Simulation summary

crystal & symmetry & functional & D_calc [g/cm³] & signed distance to the hull of all other phases (positive above) [meV atom⁻¹] & crystal binding energy relative to isolated atoms [eV/atom] & DOS at EF [per eV per atom] \\
\hline
Ta4GaC3 & R-3m & r²SCAN & 13.47 & 49 & 7.79 & 0.38 \\